| Compound | System | Theory | Remark | Quadrupole coupling C_Q of ¹⁷O [MHz] | Field-gradient asymmetry η |
|---|---|---|---|---|---|
| underdense amorphous InGaZnO₄ of density 5.24 g/cm³ | O atom (neighbours Ga at 1.75 Å (which has 4 O), Zn at 1.90 Å (4 O), In at 2.16 Å (4 O); 3.3 Å from the defect) at an O vacancy holding one H (charge -1; as H on metal; the missing O was bonded to 2 In and 2 Zn; nearest metals In at 1.7 Å, Zn at 1.8 Å, In at 2.1 Å, Zn at 2.3 Å and Ga at 3.4 Å) | HSE06 on r²SCAN geometries | such values missed their lab check; a learned potential made the glass; it may ionize in a larger cell; metals trap two of the electrons, and in HSE06 such forms are almost never as stable as charge +1 | 4.84 | 0.62 |